PBE+D3 predicts that a (101̄0) slab of InAlO₃ (space group P6₃/mmc) (slab thickness = 11.3 Å) has an IP of 5.54 eV. rev-vdW-DF2 predicts that a sheet of SnGeSe₂ (space group Pmc2₁) (2L) (remark: doubtful) has an IP of 4.94 eV.